DFT results

PtPbCl<sub>6</sub> (R-3m) | r2SCAN+rVV10 | magnetization M: 0.0 μB/atom
Sn<sub>3</sub>PbSrCs<sub>2</sub> (P2<sub>1</sub>/m) | r²SCAN | calculated electronic band gap: 1.0 eV
PaRhAs (P63/mmc) | r²SCAN | D<sub>calc</sub>: 11.52 g/cm^3 | energy relative to the most stable decomposition products: 54 meV/atom | cohesive energy of the solid: 5.94 eV atom⁻¹ | DOS(E<sub>F</sub>): 0.65 per eV per atom
Mn<sub>2</sub>PbO<sub>4</sub> (P2<sub>1</sub>/m) | r2SCAN+U+rVV10 | V/N: 13 Å3/atom